Calculated properties

We ran r²SCAN molecular dynamics on one impact of a neutral 25 eV Ar atom on hydroxylated α-cristobalite SiO2(101) surface (4.9 ≡Si–OH per nm²) with HCl added at 2.5 per nm² (incident along the normal, aimed at a point 0.1 Å from the highest Si atom, on a line that passes 1.16 Å from H 0.5 Å above the top and 0.81 Å from O 0.1 Å below the top, slab at 0 K) (remark: the total energy wasn't well conserved; one trajectory, not a mean) and found that its maximum Si recoil energy in the slab is 1.90 eV, its maximum O recoil energy in the slab is 9.93 eV, its maximum Cl recoil energy in the slab is 0.50 eV and its maximum H recoil energy in the slab is 0.78 eV.